Calculations on the Cu3Au-type Pt3Zn (111) surface (6.7 Å thick film) with DFT (PBE) (remark: doubtful: it includes the strain energy of another functional's geometry) yield a γ_surf of 1.34 J/m2. Calculations on the Co2NiSi6 (001) surface in Immm (16.8 Å thick film) with MACE-MPA-0 (machine-learned potential) yield a γ_surf of 1.52 J/m2. With SevenNet-0 (machine-learned potential), we obtain for the 211 MAX phase Nb2AlC (10-10) surface (8.1 Å thick film) a γ_surf of 2.62 J/m2. With r2SCAN meta-GGA, we obtain for the (11-20) surface of CoNiGe2Si2 in R3m (5.8 Å film) (remark: doubtful: it includes the strain energy of another functional's geometry) a γ_surf of 1.39 J/m2. With SevenNet-l3i5 (machine-learned potential), we obtain for the Ga3Al2P4As (11-20) surface in R3m (5.9 Å thick film) a γ_surf of 0.80 J/m2. Calculations on the Au2Ag (010) surface in Immm (6.1 Å thick film) with EAM (force field) yield a γ_surf of 1.04 J/m2. With PET-OMat-S (machine-learned potential), we obtain for the (10-10) surface of PdNi in R-3m (5.4 Å film) a γ_surf of 1.71 J/m2. Calculations on the (11-20) surface of PtNiAl3 in P3m1 (8.3 Å film) with DFT (PBE) yield a γ_surf of 1.49 J/m2.